Computed values

We ran DFT (PBEsol) on the (101) surface of Rh2NiAl3 (P4/mmm) (11.2 Å film) and found that its surface energy σ is 2.6 J/m^2.

We ran r2SCAN+D3(BJ) on a (010)-oriented surface of Ca6O5F (C2/m, no. 12) (t_film = 5.1 Å) and found that its surface energy σ is 1.9 J/m^2.

We ran r2SCAN meta-GGA on a (100)-oriented surface of Pt2Pd3Zn2 (C2/m, no. 12) (t_film = 13.1 Å) and found that its surface energy σ is 1.8 J/m^2.

We ran HSE06 hybrid DFT on a (0001)-oriented surface of TiMo4 (R-3m, no. 166) (t_film = 9.1 Å) (remark: doubtful: it includes the strain energy of another functional's geometry) and found that its surface energy σ is 3.0 J/m^2.

When a (110)-oriented surface of YScRuAg (P4mm, no. 99) (t_film = 11.7 Å) is calculated with DFT (PBEsol), the surface energy σ is 1.4 J/m^2.

We ran DFT (PBEsol) on a (001)-oriented surface of Pd3AgZn (C2/m, no. 12) (t_film = 7.0 Å) and found that its surface energy σ is 1.6 J/m^2.

We ran r2SCAN meta-GGA on a (10-10)-oriented surface of Ba2Ag (P-3m1, no. 164) (t_film = 4.1 Å) and found that its surface energy σ is 0.5 J/m^2.

When a (11-20)-oriented surface of BaSrAg2Zn2 (P-3m1, no. 164) (t_film = 9.2 Å) is calculated with HSE06 hybrid DFT (remark: doubtful: it includes the strain energy of another functional's geometry), the surface energy σ is 0.6 J/m^2.